Computed values

Calculations on TaWMo$_{2}$N$_{2}$ (space group P2$_{1}$/m, No. 11) with SevenNet-0 (machine-learned potential) (remark: without LO-TO splitting) yield a maximum zone-center phonon frequency (no LO-TO splitting) of 592 cm-1.

With GFN1-xTB (tight binding), we obtain for W$_{3}$NbS$_{8}$ (space group P-6m2, No. 187) (remark: without LO-TO splitting) a maximum zone-center phonon frequency (no LO-TO splitting) of 446 cm-1.

With GGA-PBEsol, we obtain for GaSc$_{4}$N$_{5}$ (space group I4/m, No. 87) (cell parameters taken from InSc$_{4}$N$_{5}$) (remark: without LO-TO splitting) a maximum zone-center phonon frequency (no LO-TO splitting) of 531 cm-1.

With MACE-MPA-0 (machine-learned potential), we obtain for Na$_{2}$Li$_{2}$OS (space group R-3m, No. 166) (remark: without LO-TO splitting) a maximum zone-center phonon frequency (no LO-TO splitting) of 400 cm-1.

Calculations on RuNi$_{2}$Si$_{6}$ (space group I4/mmm, No. 139) with PET-OMat-S (machine-learned potential) (remark: without LO-TO splitting) yield a maximum zone-center phonon frequency (no LO-TO splitting) of 365 cm-1.

Calculations on AlB2-type TaB2 (space group P6/mmm) (+0.75% biaxial strain in the (0001) plane) with PET-OMat-S (machine-learned potential) (remark: without LO-TO splitting) yield a maximum zone-center phonon frequency (no LO-TO splitting) of 750 cm-1.

Calculations on Ge2Ga2Se5 (space group P-3m1) with LDA (remark: without LO-TO splitting) yield a maximum zone-center phonon frequency (no LO-TO splitting) of 234 cm-1.

Calculations on Ga$_{2}$Al$_{2}$P$_{3}$As (space group Pm, No. 6) (ε$_{biax}$ = +2.4% in the (100) plane) with GGA-PBEsol (remark: without LO-TO splitting) yield a maximum zone-center phonon frequency (no LO-TO splitting) of 406 cm-1.